Simulation summary

Al7As6Sb (R3m), neutral As vacancy (site 5 of 6), 42-atom cell, from the pure elements by hybrid DFT (HSE06) (remark: doubtful: it includes the strain energy of another functional's geometry) -> defect formation energy 4.71 eV
PtGeSb(001) surface (P21/c, #14), 8.8 Å thick by hybrid DFT (HSE06) -> calculated electronic band gap 0.00 eV
LaBr3, (0001) film, about 11 Å thick by HSEsol -> calculated electronic band gap 4.48 eV
TiZn6 (R-3m), (0001) surface, 6.9 Å film by DFT (r2SCAN) -> mean density of states in a window of roughly ±0.2 eV centred on E_F 0.577 states/eV per atom
InPd2Pu2(101) surface (P4/mbm, #127), 6.9 Å thick by SOGGA (remark: not the ground state) -> calculated electronic band gap 0.00 eV
ferroelectric TaLiO3 (R3c, #161), substitutional rhodium impurity at the lithium site (RhLi), substituted fraction x = 1/8 by DFT (PBEsol) -> substitution energy 5.57 eV
Lu2Ba3O6(101) surface (I4/mmm, #139), 12.6 Å thick by DFT (r2SCAN) -> calculated electronic band gap 3.07 eV
TaHfCa2N4 (P2/m, #10), neutral vacancy on the hafnium sublattice (VHf), 32-site supercell by DFT (r2SCAN) -> mean outward relaxation of the nearest neighbours around the defect 0.162 Å, maximum host-atom displacement 0.207 Å